We ran ωB97M-V/C-PCM//B3LYP-D4 on HBr-mediated Ge–Se bond scission in the GeSe model cluster GeH2(OH)-SeGeH3 in water (with 3 extra waters treated explicitly, 1 mol L⁻¹ preassembled etchant, direct pathway involving no adduct) (remark: this method missed its lab check) and found that its free energy of the pre-reaction complex with respect to the isolated reactants at 25 °C is 10.9 kJ mol⁻¹ and its product-complex free energy at 25 °C, referenced to the free reactants is 43.4 kJ mol⁻¹.
When the reaction 3 WO2Cl2(g) + 2 CH3CH2I(g) → W(s) + 2 WOCl3(g) + 4 CO(g) + 4 H2(g) + 2 HI(g) is calculated with optB88-vdW//rev-vdW-DF2 (remark: this method missed its lab check, putting depositions too far uphill), the reaction energy (electronic) is 10.41 eV, the reaction free energy ΔG(T = 200 °C, p_i = 1 bar for each gas) is 4.56 eV, the reaction free energy ΔG(T = 300 °C, p_i = 1 bar for each gas) is 3.58 eV and the reaction free energy ΔG(T = 400 °C, p_i = 1 bar for each gas) is 2.59 eV.
We ran ωB97X-D3(BJ) on the gas-phase ligand exchange TiHCl3 + SiH4 → TiH2Cl2 + SiH3Cl and found that its entropy of reaction at 298 K and 1 bar is 19.4 J/(mol K) and its vibrational zero-point term in Δ_rH is -2.1 kJ mol⁻¹.
When interstitial As in 4H-SiC (space group P63mc) (4H polytype, neutral, 1 unpaired electron) is calculated with r²SCAN + T-matrix (remark: not checked against measurements; leaves out scattering by the defect's spin or reorientation), the frequency of the lowest phonon-scattering resonance, sharp or broad, determined from scattering phase shifts is 4.8 THz.